DFT results

Task: estimate the PBEsol result for LaGa2Sb (P4/mmm) (remark: doubtful).
Answer: mean Fermi velocity 6.164 10⁵ m/s

Task: estimate the HSE06 result for tetragonal RhTi (+3% uniaxial strain along [001]).
Answer: mean Fermi velocity 5.667 10⁵ m/s

Q: What does LDA give for CaAl2Sb (P4/mmm) (on the lattice of CaIn2Sb) (remark: doubtful)?
A: The mean Fermi velocity is 6.943 10⁵ m/s.

Task: estimate the LAK result for L12 Ni3Sn (+2.4% uniaxial strain along [001]).
Answer: mean Fermi velocity 1.542 10⁵ m/s

Q: What does AM05 give for ReMn2Ga (Fm-3m)?
A: The mean Fermi velocity is 2.568 10⁵ m/s, the shear modulus (Hill average) is 118.1 GPa, the Young's modulus (Hill average) is 311.8 GPa, the elastic constant C11 is 414.6 GPa, the elastic constant C12 is 224.6 GPa and the elastic constant C44 is 136.7 GPa.

Q: What does HSE06 give for NiAs-type scandium monotelluride (remark: doubtful)?
A: The mean Fermi velocity is 5.125 10⁵ m/s.

Task: estimate the PBEsol result for intermetallic CeLi2In (Fm-3m).
Answer: mean Fermi velocity 0.439 10⁵ m/s, spin polarisation near the Fermi level 90.08 % and largest spin moment on one atom 0.754 μB

Q: What does LDA give for ordered BaZn0.5Mg0.5 (Imm2) (on the lattice of Ba2ZnAl)?
A: The mean Fermi velocity is 3.483 10⁵ m/s.

Task: estimate the AM05 result for Hf2GaC (hafnium gallium carbide) (R3m) (at 8 GPa).
Answer: mean Fermi velocity 5.734 10⁵ m/s

Task: estimate the BEEF-vdW result for AlGa2 (I4/mmm) (on the lattice of InGa2) (remark: doubtful).
Answer: mean Fermi velocity 8.856 10⁵ m/s

Task: estimate the rVV10 result for YSb (yttrium antimonide) (Pm-3m) (on the lattice of LaSb) (remark: doubtful).
Answer: mean Fermi velocity 3.335 10⁵ m/s

Q: What does r2SCAN give for S (sulfur) (Pm-3m) (at 1.5 GPa) (remark: doubtful)?
A: The mean Fermi velocity is 15.49 10⁵ m/s.

Task: estimate the r2SCAN+rVV10 result for quaternary Heusler CoCrFeGe (F-43m) (+1.6% biaxial strain in the (001) plane).
Answer: mean Fermi velocity 1.990 10⁵ m/s, spin polarisation near the Fermi level 95.08 %, largest spin moment on one atom 2.104 μB, orbital moment of the most magnetic element -0.010 μB and energy relative to the unstrained cell 2.003 meV/atom

Q: What does rMS-RPBEl give for hcp tantalum (P6_3/mmc) (remark: doubtful)?
A: The mean Fermi velocity is 4.651 10⁵ m/s.

Task: estimate the TPSS result for intermetallic Ni2AuZn (I4/mmm) (-1.5% biaxial strain in the (001) plane).
Answer: mean Fermi velocity 3.104 10⁵ m/s

Q: What does r2SCAN give for intermetallic WCo2Ni (P4/mmm) (+2.4% uniaxial strain along [001])?
A: The mean Fermi velocity is 2.510 10⁵ m/s, the energy relative to the unstrained cell is 5.494 meV/atom and the uniaxial stress, positive in tension is 6.518 GPa.

Q: What does LDA give for GaInNSb (P3m1) (remark: doubtful)?
A: The mean Fermi velocity is 3.976 10⁵ m/s.

Task: estimate the HSE06 result for intermetallic TaMo (Fd-3m) (remark: doubtful).
Answer: mean Fermi velocity 7.286 10⁵ m/s

Q: What does LDA give for intermetallic Ba2CoAu (R3m) (remark: doubtful)?
A: The mean Fermi velocity is 2.003 10⁵ m/s.

Q: What does TM give for hcp cobalt (-1.6% uniaxial strain along [1-100]) (remark: doubtful)?
A: The mean Fermi velocity is 3.463 10⁵ m/s.

Q: What does GW (G0W0@PBEsol) give for intermetallic V2AuAl (I4/mmm) (remark: doubtful)?
A: The mean Fermi velocity is 3.813 10⁵ m/s.

Q: What does r2SCAN+SOC give for Cu3Au-type Cu3Pt (remark: doubtful)?
A: The mean Fermi velocity is 5.102 10⁵ m/s.

Q: What does PBEsol give for intermetallic ZrIr2Co (P4/mmm) (-2.4% biaxial strain in the (100) plane)?
A: The mean Fermi velocity is 4.114 10⁵ m/s, the energy relative to the unstrained cell is 23.53 meV/atom and the mean in-plane stress, positive in tension is -11.07 GPa.

Task: estimate the LDA result for L12 AgPt3.
Answer: mean Fermi velocity 4.201 10⁵ m/s